With ωB97M-V//r2SCAN+rVV10, we obtain for the reaction HfCp(NMe2)3 → Hf(C5H5)(NMe2)2* + NMe2* (HfCp(NMe2)3 = (cyclopentadienyl)tris(dimethylamido)hafnium) on OH-terminated monoclinic HfO<sub>2</sub>(-111) (2.3 terminal and 2.3 bridging OH nm⁻²) (in-plane cell area 1.31 nm²) (remark: r2SCAN+rVV10 missed its lab check on barriers) an activation barrier (from the adsorbed state) of 0.53 eV and a transition-state energy (relative to the separated reactants) of -1.12 eV.